Calculations on Bi diffusion along the Σ11 (113)[1-10] symmetric tilt grain boundary in fcc Rh with r2SCAN (remark: this method missed its lab check) yield an Em of the substitutional Bi–Rh vacancy pair along [1-10] of 1.72 eV and an Em of the substitutional Bi–Rh vacancy pair along [33-2] of 2.41 eV.

Calculations on diffusion of Bi along the Rh(111)–α-Al2O3(0001) coincidence boundary, Al2O3 being Al-terminated (3:1 lattice match, 30° rotation, strains of -2.2% and -2.2% in Al2O3) with r2SCAN (remark: this method missed its lab check; an idealized interface; the cell's two interfaces act on each other across the thin layer) yield an Em of the substitutional Bi–Rh vacancy pair along [-101] of 2.04 eV and an Em of the substitutional Bi–Rh vacancy pair along [1-21] of 2.04 eV.